First-principles data

Calculations on SiI₃CH₃* → CH₃* + SiI₃* on HfSi(210) (Si-term., b < c < a) with harmonic transition-state theory on RPBE//rev-vdW-DF2 (remark: it probably has a faster way to split; only an estimate, as no saddle converged) yield a log10 of the probability of reaction per surface impingement from the gas at 300 °C of -6.0. With harmonic transition-state theory on r2SCAN+rVV10//rev-vdW-DF2, we obtain for the reaction Ni(tmeda)Cl2* → NiCl2* + tmeda* on Al/Ni-terminated NiAl(110) precovered with 21.9 Ni per nm² (1.64 nm² cell, tmeda: tetramethylethylenediamine) (remark: the same calculation in rev-vdW-DF2 missed its lab check on clean surfaces' barriers; may include the slab's own magnetism; the path may rise further; only an estimate, as no saddle converged; may be too fast, as any rise to the separated fragments isn't counted; may be bound too weakly, as this method favours another spin) a log10 of the probability of reaction per surface impingement from the gas at 300 °C of 0.0. With harmonic transition-state theory on optB88-vdW//rev-vdW-DF2, we obtain for SiH₂Cl₂(ads) → SiH₂Cl(ads) + Cl(ads) on WSi₂(112) (tetragonal, Si termination, Br precoverage 6.4 nm⁻²) (in-plane cell area 1.24 nm²) (remark: the same calculation in rev-vdW-DF2 missed its lab check on clean surfaces' barriers; the layer has a lower arrangement that the search missed; the surface itself rearranges) a log10 of the reactive sticking coefficient at 300 °C, neglecting site blocking by the layer of -18.2. With harmonic transition-state theory on rev-vdW-DF2, we obtain for ScI₃* dissociation to ScI₂* and I* on the Al/Sc-terminated Al₃Sc(111) surface at a preadsorbed Al coverage of 16.4 nm⁻² (in-plane cell area 1.16 nm²) (remark: this method missed its lab check on clean surfaces' barriers; the barrier may be too high, as the path starts above the reactants' lowest state; the saddle has no imaginary mode on a rigid slab; the surface itself rearranges; the saddle is mainly another motion than the bond's breaking; may be too fast, as any rise to the separated fragments isn't counted) a log10 of the probability of reaction per surface impingement from the gas at 300 °C of 0.0.